compound, symmetry, functional, remark, mean electron effective mass [electron masses]
GaAl₄N₅, Imm2, mBEEF, doubtful, 0.38
Cs₂Rb₂TeHI, Imm2, DFT-PBEsol, -, 0.45
K₂AgSbO₄, I4̄, DFT-r2SCAN, -, 0.42
CsRbAu₂O₄, Amm2, DFT-PBEsol, -, 1.67